1. AlRuTi in Cmcm: r2SCAN meta-GGA mean Bader basin volume (Ti) 10.6 Å³, mean Bader basin volume (Ru) 22.5 Å³, mean Bader basin volume (Al) 10.9 Å³
2. thallium oxyfluoride (TlOF) in Pnma: r2SCAN meta-GGA nearest neighbours (Tl–O) 2.11 Å, nearest neighbours (Tl–F) 2.41 Å